{"formula": "Zr2PdNi3Al2", "sg": "No. 156", "case": "neutral nickel-on-aluminum antisite defect (next to 6 Ni), 32-atom cell, μi = μi(pure element)", "xc": "optB88-vdW", "remark": "doubtful: it includes the strain energy of another functional's geometry", "defect formation energy [eV]": 1.25}
{"formula": "Y6Rh5Ga", "sg": "No. 12", "case": "neutral gallium-on-rhodium antisite defect (site 3 of 3), 24-atom cell, μi = μi(pure element)", "xc": "SevenNet-0 (machine-learned potential)", "defect formation energy [eV]": 0.32}